crystal; system; method; remark; result
a-InZnO (In:Zn = 1:1); "In atom (bonded to 5 O and 1 H; to 6 O without the defect; 2.36 Å from the defect) at an O vacancy holding two H (charge +2; as one H on metal and a hydroxyl; the missing O was bonded to 4 In; nearest metals In at 2.0 Å, In at 2.1 Å, In at 2.4 Å, In at 2.6 Å and In at 3.5 Å)"; DFT-r2SCAN; "not checked against measurements; a learned potential made the glass; without the cell's charged background, about 0.2 eV higher per unit of positive charge; with the core hole its sign may differ"; "initial-state In 1s binding-energy shift (relative to its element's mean in the defect-free film) -0.41 eV; initial-state In 1s binding-energy shift (relative to the same atom without the defect) 0.42 eV"
amorphous phase of In-Ga-Zn-O with 1:1:2 cation stoichiometry; "In atom (bonded to 5 O and 1 H; to 6 O without the defect; 2.02 Å from the defect) at an O vacancy holding one H (charge -1; as H on metal; the missing O was bonded to 2 In and 2 Zn; nearest metals In at 1.7 Å, Zn at 1.9 Å, Zn at 2.0 Å, Zn at 2.6 Å and Zn at 3.3 Å)"; DFT-r2SCAN; "not checked against measurements; a learned potential made the glass; it may ionize in a larger cell; metals trap two of the electrons, and in HSE06 such forms are almost never as stable as charge +1; includes a lasting rearrangement of the glass; without the cell's charged background, about 0.2 eV higher per unit of positive charge; with the core hole its sign may differ"; "initial-state In 1s binding-energy shift (relative to its element's mean in the defect-free film) 0.52 eV; initial-state In 1s binding-energy shift (relative to the same atom without the defect) 0.12 eV"
amorphous phase of In-Ga-Zn-O with 2:2:1 cation stoichiometry; "In atom (bonded to 5 O and 1 H; to 5 O without the defect; 1.83 Å from the defect) at interstitial H (charge -1; as H on metal; nearest metals Zn at 1.8 Å, In at 1.8 Å, Ga at 2.5 Å, Ga at 3.1 Å and In at 3.2 Å)"; DFT-r2SCAN; "not checked against measurements; a learned potential made the glass; usually not the lowest form at this charge; without the cell's charged background, about 0.2 eV higher per unit of positive charge; with the core hole its sign may differ"; "initial-state In 1s binding-energy shift (relative to its element's mean in the defect-free film) -0.15 eV; initial-state In 1s binding-energy shift (relative to the same atom without the defect) -0.34 eV"
melt-quenched amorphous InGaZnO4 (quench rate 3 K/ps); "In atom (bonded to 5 O; 3.16 Å from the defect) at an O vacancy holding one H (charge +1; as H on metal; the missing O was bonded to 1 In and 2 Ga; nearest metals Ga at 1.5 Å, Ga at 2.0 Å, In at 2.5 Å, In at 3.2 Å and Ga at 3.6 Å)"; DFT-r2SCAN; "not checked against measurements; a learned potential made the glass; includes a lasting rearrangement of the glass; without the cell's charged background, about 0.2 eV higher per unit of positive charge; with the core hole its sign may differ"; "initial-state In 1s binding-energy shift (relative to its element's mean in the defect-free film) -0.05 eV; initial-state In 1s binding-energy shift (relative to the same atom without the defect) -0.07 eV"
In2O3 in the amorphous state; "In atom (bonded to 5 O; 3.20 Å from the defect) at an O vacancy holding one H (charge -1; as H on metal; the missing O was bonded to 3 In; nearest metals In at 2.1 Å, In at 2.4 Å, In at 2.5 Å, In at 3.2 Å and In at 3.6 Å)"; DFT-r2SCAN; "not checked against measurements; a learned potential made the glass; it may ionize in a larger cell; metals trap two of the electrons, and in HSE06 such forms are almost never as stable as charge +1; includes a lasting rearrangement of the glass; without the cell's charged background, about 0.2 eV higher per unit of positive charge; with the core hole its sign may differ"; "initial-state In 1s binding-energy shift (relative to its element's mean in the defect-free film) 0.06 eV; initial-state In 1s binding-energy shift (relative to the same atom without the defect) 0.03 eV"
amorphous phase of In-Ga-Zn-O with 2:1:1 cation stoichiometry; "In atom (bonded to 5 O; 2.64 Å from the defect) at an O vacancy holding one H (charge -1; as H on metal; the missing O was bonded to 1 In, 1 Ga and 1 Zn; nearest metals In at 2.2 Å, In at 2.6 Å, Ga at 3.3 Å, Zn at 3.6 Å and Ga at 3.8 Å)"; DFT-r2SCAN; "not checked against measurements; a learned potential made the glass; it may ionize in a larger cell; metals trap two of the electrons, and in HSE06 such forms are almost never as stable as charge +1; includes a lasting rearrangement of the glass; without the cell's charged background, about 0.2 eV higher per unit of positive charge; with the core hole its sign may differ"; "initial-state In 1s binding-energy shift (relative to its element's mean in the defect-free film) 0.06 eV; initial-state In 1s binding-energy shift (relative to the same atom without the defect) 0.27 eV"
a-InZnO (In:Zn = 2:1); "In atom (bonded to 6 O; 3.52 Å from the defect) at an O vacancy holding two H (charge 0; as two H on metals; the missing O was bonded to 4 In; nearest metals In at 2.1 Å, In at 2.2 Å, In at 2.7 Å, In at 3.0 Å and In at 3.5 Å)"; DFT-r2SCAN; "not checked against measurements; a learned potential made the glass; the structure isn't a minimum in HSE06; with the core hole its sign may differ"; "initial-state In 1s binding-energy shift (relative to its element's mean in the defect-free film) 0.05 eV; initial-state In 1s binding-energy shift (relative to the same atom without the defect) 0.04 eV"
amorphous In-Ga-Zn oxide (In:Ga:Zn = 3:1:2); "In atom (bonded to 5 O; 3.84 Å from the defect) at interstitial H (charge -1; as a hydroxyl; nearest metals In at 2.6 Å, In at 2.6 Å, Ga at 2.7 Å, Zn at 2.8 Å and In at 3.1 Å)"; DFT-r2SCAN; "not checked against measurements; a learned potential made the glass; it may ionize in a larger cell; metals trap two of the electrons, and in HSE06 such forms are almost never as stable as charge +1; without the cell's charged background, about 0.2 eV higher per unit of positive charge; with the core hole its sign may differ"; "initial-state In 1s binding-energy shift (relative to its element's mean in the defect-free film) 0.36 eV; initial-state In 1s binding-energy shift (relative to the same atom without the defect) 0.04 eV"
a-InZnO (In:Zn = 5:1); "In atom (neighbours O at 2.12, 2.15, 2.20, 2.21 and 2.30 Å; nearest metal In at 3.16 Å; 3.34 Å from the defect) at an O vacancy (charge +2; the missing O was bonded to 3 In; nearest metals In at 2.0 Å, In at 2.3 Å, In at 2.7 Å, In at 3.2 Å and In at 3.3 Å)"; DFT-r2SCAN; "not checked against measurements; a learned potential made the glass; without the cell's charged background, about 0.2 eV higher per unit of positive charge; with the core hole its sign may differ"; "initial-state In 1s binding-energy shift (relative to its element's mean in the defect-free film) 0.62 eV; initial-state In 1s binding-energy shift (relative to the same atom without the defect) 0.60 eV"
a-InGaO (In:Ga = 1:5); "In atom (bonded to 5 O; 3.50 Å from the defect) at an O vacancy (charge 0; the missing O was bonded to 4 Ga; nearest metals Ga at 1.3 Å, Ga at 1.6 Å, Ga at 2.3 Å, Ga at 2.3 Å and Ga at 3.4 Å)"; DFT-r2SCAN; "not checked against measurements; a learned potential made the glass; with the core hole its sign may differ"; "initial-state In 1s binding-energy shift (relative to its element's mean in the defect-free film) -0.27 eV; initial-state In 1s binding-energy shift (relative to the same atom without the defect) 0.00 eV"
amorphous In-Ga-Zn oxide (In:Ga:Zn = 4:2:3); "In atom (neighbours O at 2.05, 2.12, 2.15, 2.17 and 2.25 Å; nearest metal Zn at 3.12 Å), defect-free, quenched sample 6"; DFT-r2SCAN; "not checked against measurements; a learned potential made the glass"; initial-state In 1s binding-energy shift (relative to its element's mean in the defect-free film) 0.18 eV
amorphous In-Ga oxide (In:Ga = 3:1); "In atom (with a share of the trapped electrons; neighbours O at 2.11, 2.15 and 2.17 Å; nearest metal In at 2.71 Å; 2.01 Å from the defect) at an O vacancy holding one H (charge -1; as H on metal; the missing O was bonded to 2 In and 1 Ga; nearest metals In at 2.0 Å, In at 2.0 Å, In at 3.4 Å, In at 3.4 Å and In at 3.5 Å)"; DFT-r2SCAN; "not checked against measurements; a learned potential made the glass; metals trap two of the electrons, and in HSE06 such forms are almost never as stable as charge +1; without the cell's charged background, about 0.2 eV higher per unit of positive charge; with the core hole its sign may differ"; "initial-state In 1s binding-energy shift (relative to its element's mean in the defect-free film) 0.36 eV; initial-state In 1s binding-energy shift (relative to the same atom without the defect) 0.17 eV"
amorphous In-Ga-Zn oxide (In:Ga:Zn = 5:1:6); "In atom (bonded to 5 O; 3.10 Å from the defect) at interstitial H (charge -1; as a hydroxyl; nearest metals In at 2.6 Å, Zn at 2.6 Å, In at 2.7 Å, Zn at 2.7 Å and In at 2.8 Å)"; DFT-r2SCAN; "not checked against measurements; a learned potential made the glass; the structure isn't a minimum in HSE06; it may ionize in a larger cell; metals trap two of the electrons, and in HSE06 such forms are almost never as stable as charge +1; without the cell's charged background, about 0.2 eV higher per unit of positive charge; with the core hole its sign may differ"; "initial-state In 1s binding-energy shift (relative to its element's mean in the defect-free film) -0.05 eV; initial-state In 1s binding-energy shift (relative to the same atom without the defect) 0.13 eV"
amorphous phase of In-Ga-Zn-O with 5:1:3 cation stoichiometry; "In atom (bonded to 6 O; to 5 O without the defect; 3.57 Å from the defect) at interstitial H (charge -1; as H on metal; nearest metals Zn at 1.7 Å, In at 1.7 Å, Zn at 2.5 Å, In at 3.1 Å and In at 3.3 Å)"; DFT-r2SCAN; "not checked against measurements; a learned potential made the glass; usually not the lowest form at this charge; without the cell's charged background, about 0.2 eV higher per unit of positive charge; with the core hole its sign may differ"; "initial-state In 1s binding-energy shift (relative to its element's mean in the defect-free film) -0.12 eV; initial-state In 1s binding-energy shift (relative to the same atom without the defect) -0.44 eV"
amorphous phase of In-Ga-Zn-O with 2:3:1 cation stoichiometry; "In atom (bonded to 6 O; 3.46 Å from the defect) at interstitial H (charge +1; as a hydroxyl; nearest metals Ga at 2.6 Å, In at 2.6 Å, Ga at 2.7 Å, In at 2.8 Å and In at 3.0 Å)"; DFT-r2SCAN; "not checked against measurements; a learned potential made the glass; without the cell's charged background, about 0.2 eV higher per unit of positive charge; with the core hole its sign may differ"; "initial-state In 1s binding-energy shift (relative to its element's mean in the defect-free film) -0.15 eV; initial-state In 1s binding-energy shift (relative to the same atom without the defect) 0.19 eV"
a-InGaO (In:Ga = 1:1); "In atom (neighbours O at 2.04, 2.06, 2.09 and 2.23 Å; H at 1.87 Å; nearest metal Ga at 3.00 Å; 1.87 Å from the defect) at an O vacancy holding one H (charge +1; as H on metal; the missing O was bonded to 3 In; nearest metals In at 2.0 Å, In at 2.1 Å, In at 2.5 Å, Ga at 3.2 Å and In at 3.5 Å)"; DFT-r2SCAN; "not checked against measurements; a learned potential made the glass; without the cell's charged background, about 0.2 eV higher per unit of positive charge; with the core hole its sign may differ"; "initial-state In 1s binding-energy shift (relative to its element's mean in the defect-free film) 0.29 eV; initial-state In 1s binding-energy shift (relative to the same atom without the defect) 0.63 eV"
amorphous phase of In-Ga-Zn-O with 10:1:1 cation stoichiometry; "In atom (bonded to 6 O; 3.98 Å from the defect) at interstitial H (charge -1; as H on metal; nearest metals In at 1.9 Å, In at 1.9 Å, In at 2.4 Å, Zn at 2.7 Å and In at 3.0 Å)"; DFT-r2SCAN; "not checked against measurements; a learned potential made the glass; usually not the lowest form at this charge; without the cell's charged background, about 0.2 eV higher per unit of positive charge; with the core hole its sign may differ"; "initial-state In 1s binding-energy shift (relative to its element's mean in the defect-free film) -0.19 eV; initial-state In 1s binding-energy shift (relative to the same atom without the defect) 0.03 eV"
amorphous phase of In-Ga-Zn-O with 1:3:6 cation stoichiometry; "In atom (bonded to 5 O; 3.98 Å from the defect) at an O vacancy (charge 0; the missing O was bonded to 4 Zn; nearest metals Zn at 1.6 Å, Zn at 1.7 Å, Zn at 1.8 Å, Zn at 1.9 Å and Zn at 2.7 Å)"; DFT-r2SCAN; "not checked against measurements; a learned potential made the glass; with the core hole its sign may differ"; "initial-state In 1s binding-energy shift (relative to its element's mean in the defect-free film) 0.13 eV; initial-state In 1s binding-energy shift (relative to the same atom without the defect) 0.08 eV"
amorphous In-Ga-Zn oxide (In:Ga:Zn = 1:2:1); "In atom (bonded to 5 O; 3.47 Å from the defect) at interstitial H (charge -1; as a hydroxyl; nearest metals In at 2.6 Å, Ga at 2.6 Å, In at 2.6 Å, Ga at 2.9 Å and Ga at 3.3 Å)"; DFT-r2SCAN; "not checked against measurements; a learned potential made the glass; metals trap two of the electrons, and in HSE06 such forms are almost never as stable as charge +1; includes a lasting rearrangement of the glass; without the cell's charged background, about 0.2 eV higher per unit of positive charge; with the core hole its sign may differ"; "initial-state In 1s binding-energy shift (relative to its element's mean in the defect-free film) 0.18 eV; initial-state In 1s binding-energy shift (relative to the same atom without the defect) 0.13 eV"